First-principles data

| Crystal | Symmetry | Case | Method | Remark | Principal ¹⁸⁹Os hyperfine coupling constant (smallest in magnitude) [MHz] | ¹⁸⁹Os A-tensor principal component (middle by magnitude) [MHz] | ¹⁸⁹Os A-tensor principal component (largest in magnitude) [MHz] |
|---|---|---|---|---|---|---|---|
| alpha-Al<sub>2</sub>O<sub>3</sub> | - | Al-site Os (Os<sub>Al</sub>), charge 0, spin 1/2, about C3 symmetry, nucleus: Os with 6 O at 2.02 to 2.04 Å, part of the defect and with the most spin | HSE06 hybrid DFT | transition-metal guests' couplings missed their lab check; much of the isotropic part may be the PAW potential's error; the PAW potential made test molecules' isotropic parts too large; the orbital term is left out, and may be large; the isotropic part lacks core polarization; in a test radical the isotropic part was over 25% off the all-electron value | -147 | -386 | -386 |
| monoclinic HfO<sub>2</sub> | P2<sub>1</sub>/c, No. 14 | Hf-site Os (Os<sub>Hf</sub>), charge 0, spin 1, about C1 symmetry, nucleus: Os with 6 O at 1.94 to 2.17 Å, part of the defect and with the most spin | HSE06 hybrid DFT | transition-metal guests' couplings missed their lab check; much of the isotropic part may be the PAW potential's error; the PAW potential made test molecules' isotropic parts too large; the orbital term is left out, and may be large; the isotropic part lacks core polarization; in a test radical the isotropic part was over 25% off the all-electron value | -218 | -295 | -387 |